Computed values

* CuGaTeS (Cc), Ga vacancy: HSE (remark: further charges may be stable) charge-state transition level (−1/−2) referenced to the VBM 0.60 eV, charge-state transition level (−1/−2) under the CBM 1.03 eV, charge-state transition level (−2/−3) referenced to the VBM 1.13 eV, charge-state transition level (−2/−3) under the CBM 0.49 eV
* Ba₅O₉Pt₂ (P321), Y_Ba, 2d (1/3, 2/3, z) with z = 0.25: HSE (remark: further charges may be stable) charge-state transition level (+1/−1) referenced to the VBM 2.28 eV, charge-state transition level (+1/−1) under the CBM 1.39 eV
* YIrF6 (R-3), O on F's site, in the growth that favours it most: r2SCAN with HSE06 band edges (remark: further charges may be stable) formation energy for E_F in the middle of the band gap 1.42 eV
* B-Ta2O5 (C2/c), interstitial Pt, in the growth that favours it most: r2SCAN with HSE06 band edges (remark: further charges may be stable) energy of formation for net charge +5 with the electron chemical potential at the VBM -7.23 eV, energy of formation for net charge +4 with the electron chemical potential at the VBM -6.83 eV, energy of formation for net charge +3 with the electron chemical potential at the VBM -4.22 eV, energy of formation for net charge +2 with the electron chemical potential at the VBM -1.92 eV, energy of formation for net charge 0 with the electron chemical potential at the VBM 3.60 eV